DFT results

Task: estimate the r2SCAN result for a Ga atom (bonded to 4 O; 3.81 Å from the defect) at interstitial H (charge +1; as a hydroxyl; nearest metals Ga at 2.4 Å, Ga at 2.7 Å, Zn at 2.7 Å, Ga at 2.8 Å and Ga at 3.2 Å) in InGaZnO$_4$ with an amorphous structure (remark: not checked against measurements; a learned potential made the glass; includes a lasting rearrangement of the glass; without the cell's charged background, about 0.2 eV higher per unit of positive charge; with the core hole its sign may differ).
Answer: initial-state Ga 1s core-level shift (CLS) from the mean Ga binding energy in the defect-free film 0.30 eV and change in the atom's initial-state Ga 1s binding energy on introducing the defect -0.13 eV

Task: estimate the r2SCAN result for a Ga atom (bonded to 4 O; 3.70 Å from the defect) at interstitial H (charge -1; as a hydroxyl; nearest metals Ga at 2.4 Å, Zn at 2.5 Å, Zn at 2.5 Å, In at 2.6 Å and Ga at 2.8 Å) in amorphous phase of In-Ga-Zn-O with 1:2:1 cation stoichiometry (remark: not checked against measurements; a learned potential made the glass; metals trap two of the electrons, and in HSE06 such forms are almost never as stable as charge +1; without the cell's charged background, about 0.2 eV higher per unit of positive charge; with the core hole its sign may differ).
Answer: initial-state Ga 1s core-level shift (CLS) from the mean Ga binding energy in the defect-free film -0.09 eV and change in the atom's initial-state Ga 1s binding energy on introducing the defect -0.11 eV